Calculated properties

Within PBE, orthorhombic ordered PtGe0.5Si0.5 (space group Pmc2_1, No. 26) is found to have a lattice constant a of 3.690 Å, a lattice constant b of 6.102 Å, a lattice constant c of 5.741 Å, a density of 12.61 g/cm³, a mean distance to the nearest neighbour of 2.449 Å and a shortest distance between two atoms of 2.404 Å.

tetragonal W2CuAl5 (space group P4/mmm, No. 123) was studied in r²SCAN, where its lattice constant a equals 3.760 Å and its lattice constant c equals 8.180 Å.

monoclinic AuCu2Sn3 (space group C2/m, No. 12) was studied in PBEsol, where its lattice constant a equals 21.76 Å, its lattice constant b equals 4.194 Å, its lattice constant c equals 5.177 Å, its density equals 9.563 g/cm³, its mean distance to the nearest neighbour equals 2.634 Å and its β of the conventional cell equals 90.16 °.

Within PBE, FePdSi2 (space group P21) is found to have a lattice constant a of 4.649 Å, a lattice constant b of 4.654 Å, a lattice constant c of 4.667 Å, a density of 7.189 g/cm³, a mean distance to the nearest neighbour of 2.376 Å and a β of the conventional cell of 92.14 °.

Within PBEsol, zincblende tin carbide is found to have a lattice constant a of 5.027 Å, a density of 6.833 g/cm³, a mean distance to the nearest neighbour of 2.177 Å and a mean distance from C to its 4 nearest neighbours of 2.177 Å.

rhombohedral Sb2STe2 (space group R3m, No. 160) was studied in PBE+D3(BJ), where its lattice constant a equals 4.138 Å, its lattice constant c equals 28.60 Å, its density equals 6.236 g/cm³, its mean distance to the nearest neighbour equals 2.894 Å and its mean spacing of the layers equals 9.533 Å.

Within LDA, tetragonal PtZnAl4 (space group I422, No. 97) is found to have a lattice constant a of 6.126 Å, a lattice constant c of 4.967 Å, a density of 6.564 g/cm³, a mean distance to the nearest neighbour of 2.584 Å and a shortest distance between two atoms of 2.483 Å.

Within r²SCAN, N substituting for O (site 1 of 4) in Y2TaNbO8 (space group C2) (1 in 16) is found to have a lattice constant a of 7.020 Å, a lattice constant b of 11.00 Å, a lattice constant c of 5.053 Å, a mean distance from the doped site to its nearest neighbour of 1.977 Å and a change in volume per atom of 0.679 %.

Within PBEsol, hexagonal ordered Hf0.5Zr0.5Fe2 (space group P-6m2, No. 187) is found to have a lattice constant a of 4.877 Å and a lattice constant c of 7.953 Å.

Within PBE, hexagonal germanium dioxide is found to have a lattice constant a of 5.086 Å, a lattice constant c of 5.787 Å, a density of 4.020 g/cm³, a mean distance to the nearest neighbour of 1.780 Å and a shortest distance between two atoms of 1.780 Å. When GeO2 (P3121) is measured, a = 4.987, c = 5.652 Å (α-quartz type, 299 K) and the density is 4.2797 g/cm³ (α-quartz type, 299 K, X-ray density).

Al substituting for In in cubic Fe3InC (space group Pm-3m, No. 221) (12.5% Al) was studied in PBEsol, where its lattice constant a equals 3.801 Å, its mean distance from the doped site to its 12 nearest neighbours equals 2.629 Å and its change in volume per atom equals -1.003 %.

Within PBE, AlZr (space group P-6m2) is found to have a lattice constant a of 3.067 Å, a lattice constant c of 4.915 Å, a density of 4.903 g/cm³, a mean distance to the nearest neighbour of 3.029 Å and a shortest distance between two atoms of 3.029 Å. In the lab, AlZr (Cmcm) shows a density of 5.022 g/cm³ (X-ray density).

Within PBEsol, Sb substituting for Si in hexagonal ordered Ge1.5Si1.5N4 (space group P-6, No. 174) (1 in 6) is found to have a lattice constant a of 7.859 Å, a lattice constant c of 3.068 Å, a mean distance from the doped site to its 4 nearest neighbours of 2.042 Å and a change in volume per atom of 4.062 %.

Fe substituting for vanadium in rhombohedral VSiC2 (space group R3m, No. 160) (1 in 7) was studied in PBEsol, where its lattice constant a equals 3.080 Å, its lattice constant c equals 15.79 Å, its mean distance from the doped site to its 4 nearest neighbours equals 1.939 Å and its change in volume per atom equals -0.695 %.

monoclinic BiSb3S3Te3 (space group Cm, No. 8) was studied in PBE+D3(BJ), where its lattice constant a equals 19.22 Å, its lattice constant b equals 4.110 Å, its lattice constant c equals 7.084 Å, its density equals 6.305 g/cm³, its mean distance to the nearest neighbour equals 2.853 Å and its β of the conventional cell equals 97.47 °.

defect chalcopyrite cadmium indium selenide (space group I-4, No. 82) was studied in r²SCAN, where its lattice constant a equals 5.943 Å, its lattice constant c equals 11.66 Å, its density equals 5.307 g/cm³, its mean distance to the nearest neighbour equals 2.616 Å and its mean distance from Se to its 3 nearest neighbours equals 2.628 Å. Measurements on it find a = 5.81 Å (β, 300 K) and a density of 5.54 g/cm³ (β).